{"formula": "InGaBi2", "sg": "I-42d", "case": "(110) slab, terminated by Bi over InGa", "xc": "r²SCAN+rVV10", "E_vac − E_F [eV]": 4.18}
{"formula": "Bi2FeO6", "sg": "P42/mnm", "case": "(101) slab, terminated by O over BiO and BiO", "xc": "r2SCAN", "E_vac − E_F [eV]": 5.88}
{"formula": "Fe2Co2Ge", "sg": "R-3m", "case": "(10-11) surface, ending in Ge over Fe", "xc": "r2SCAN", "E_vac − E_F [eV]": 4.62}
{"formula": "La3InB", "sg": "Pm-3m", "case": "(110) surface, ending in half a plane of La over LaInB", "xc": "r2SCAN", "E_vac − E_F [eV]": 2.26}
{"formula": "La2Pd3AuSn2", "sg": "P3m1", "case": "(0001) surface, ending in Au over La", "xc": "r2SCAN", "E_vac − E_F [eV]": 4.11}
{"formula": "AlB2-type VB2", "sg": "P6/mmm", "case": "(0001) surface, ending in V over 2 B", "xc": "r2SCAN", "E_vac − E_F [eV]": 4.57, "measured": "VB2 (P6/mmm): work function = 3.88 eV (probably effective work function, type uncertain, thermionic emission)"}
{"formula": "HfZrN2", "sg": "R-3m", "case": "(0001) surface, ending in half a plane of Hf over N", "xc": "r2SCAN", "E_vac − E_F [eV]": 4.22}
{"formula": "LaCr2Al20", "sg": "Fd-3m", "case": "(110) slab, terminated by LaCrAl5 over 5 Al", "xc": "r2SCAN", "E_vac − E_F [eV]": 3.90}
{"formula": "YAu", "sg": "Cmcm", "case": "(010) slab, terminated by Y over Au", "xc": "r2SCAN", "E_vac − E_F [eV]": 3.35}
{"formula": "La4PtTe2S", "sg": "P2/m", "case": "(100) slab, terminated by La over TeS", "xc": "r²SCAN+rVV10", "E_vac − E_F [eV]": 2.62}
{"formula": "SrCoZn2Ga", "sg": "P4/mmm", "case": "(001) slab, terminated by SrGa over CoZn2", "xc": "r2SCAN", "E_vac − E_F [eV]": 2.89}
{"formula": "LaAu3Ge", "sg": "Cm", "case": "(001) surface, ending in 2 Au over Ge", "xc": "r2SCAN", "E_vac − E_F [eV]": 4.49}